{"formula": "the reaction SiOH* → OH* + Si* on Si-terminated tetragonal WSi2(112)", "xc": "harmonic transition-state theory on r2SCAN+rVV10//rev-vdW-DF2", "remark": "the same calculation in rev-vdW-DF2 missed its lab check on barriers; no saddle, as the path falls straight to the products", "log10 kf(200 °C) in s⁻¹": 7.1, "log10 kf(300 °C) in s⁻¹": 8.1, "log10 kf(400 °C) in s⁻¹": 8.7, "log10 of the backward rate constant in site⁻¹ s⁻¹ at 300 °C and unit coverages": 3.5}
{"formula": "RhAl", "sg": "Pm-3m", "xc": "PBEsol + non-self-consistent spin-orbit coupling on rescaled r2SCAN geometries", "remark": "not checked against measurements", "bulk ballistic conductance per unit area along [110] at 300 K [×10¹⁵ S/m²]": 0.422}
{"formula": "C", "sg": "Fd-3m", "case": "vacancy of C next to interstitial H, charge 0, spin 3/2, about C3v symmetry, nucleus: C with 4 C at 1.49 to 1.55 Å, 1.49 Å from the atom with the most spin, mean of 6 alike", "xc": "r2SCAN on HSE06 geometries", "remark": "a state with opposed spins is lower; not HSE06's ground state", "spin-up minus spin-down electron count in the atom's Voronoi cell [electrons]": -0.002}
{"formula": "polar dissociation of an isolated BBrI2 molecule to BBrI⁺ and I⁻ by electron impact", "xc": "CCSD(T)//ωB97X-D3(BJ)", "remark": "not checked against measurements", "thermochemical reaction threshold ΔE(0 K) [eV]": 7.29}